DFT results

orthorhombic intermetallic Zr$_2$AuAg in #25 | HSE06 | theoretical bandgap energy 0.00 eV
rhombohedral RbCa$_2$O$_6$At in #148, constrained to the RbSr$_2$O$_6$At lattice | r²SCAN+D3(BJ)-ATM | theoretical bandgap energy 1.64 eV
Hf3Rh in Fm-3m | HSE06 | theoretical bandgap energy 0.00 eV
In3GaP2As2 in Amm2 | GW (G0W0 from HSE06) | theoretical bandgap energy 0.98 eV
tetragonal Hf$_3$Si$_2$ (hafnium silicide) in #127, +1% biaxial strain parallel to (001) | HSE12s+SOC | theoretical bandgap energy 0.00 eV
trigonal ScTiSnN (scandium titanium tin nitride) in #164 | PBEsol | theoretical bandgap energy 0.00 eV
D022 VAl3 in I4/mmm, +1% biaxial strain in the (110) plane, other dimensions held | HSE06 | theoretical bandgap energy 0.00 eV
tetragonal rubidium tetrachloropalladate in #123, constrained to the K$_2$PdCl$_4$ lattice | HSE06 | theoretical bandgap energy 3.20 eV
monoclinic SnClBr$_3$ in #9 | rVV10 | theoretical bandgap energy 1.12 eV
MgZn3Se4 in P-4m2, on the lattice of MgZn3S4 | AM05 | theoretical bandgap energy 2.14 eV
Pb3Ge2S3Se2 in R3m, on the lattice of Pb3Sn2S3Se2 | r²SCANh+SOC (remark: doubtful: the cells may differ in a second way, such as a distortion that only some of them made, so their differences needn't come from the stated change) | theoretical bandgap energy 1.10 eV
tetragonal CdGa$_2$SiN$_4$ in #121, at a pressure of 10 GPa | rSCAN | theoretical bandgap energy 2.29 eV